Simulation summary

hexagonal Ti5Si3 (P6_3/mcm) (0.2 at.% excess Ti) was studied in PBEsol + dilute-defect thermodynamics (remark: the same calculation in r2SCAN missed its lab check on diffusion in compounds; a lower path may exist), where its effective activation energy at 300 °C of diffusion by the Si antisite-vacancy pair, formation plus migration (along c) equals 9.80 eV.